Computed values

According to ωB97M-V/C-PCM//B3LYP-D4, the oxidation of the Si–H bond in SiH(OH)₂-H by peracetic acid in aqueous solution (multistep oxidation in 1 M etchant with 3 extra explicit solvent waters) (remark: this method missed its lab check) has a G_rel of the reactant complex (RC) at 25 °C, with the infinitely separated reactants set to zero of 20.1 kJ mol⁻¹, a free energy of activation from the separated reactants to the first transition state at 25 °C (Si–O bond formation with 3 hydrogen transfers) of 82.5 kJ mol⁻¹, a G_rel of the 1st intermediate (adduct, T = 25 °C, referenced to separated reactants) of 38.4 kJ mol⁻¹, a Gibbs energy ΔG of the 2nd intermediate (addition complex) relative to the infinitely separated reactants at 25 °C of 78.1 kJ mol⁻¹, a Gibbs energy of the third transition state relative to the separated reactants (H-O forms, Si-H breaks and O-O breaks, 25 °C) of 106.3 kJ/mol and a relative Gibbs energy of the post-reaction complex (25 °C, separated reactants as zero) of -438.0 kJ mol⁻¹.
At the r2SCAN-D4/SMD//B3LYP-D4 level, the aqueous oxidation of the Si-H bond of Si(SiH3)2F-H (a cluster model of silicon) by H2O2 with NH3 (3 further explicit waters, etchant at 1 mol/L, its parts already together, multistep oxidation) (remark: this method missed its lab check) shows a G_rel of the reactant complex (RC) at 25 °C, with the infinitely separated reactants set to zero of 22.7 kJ mol⁻¹, a ΔG(INT) vs. separated reactants (adduct, 25 °C) of -1.6 kJ mol⁻¹, a ΔG(TS2) vs. separated reactants (H–O forming, Si–H and O–O breaking, 25 °C) of 16.3 kJ mol⁻¹ and a relative Gibbs energy of the post-reaction complex (25 °C, separated reactants as zero) of -425.9 kJ mol⁻¹.